Computed values

CSi2N4 (space group P21/m), (010) surface, 4.1 Å film by GGA-PBE → electron affinity (EA) 4.78 eV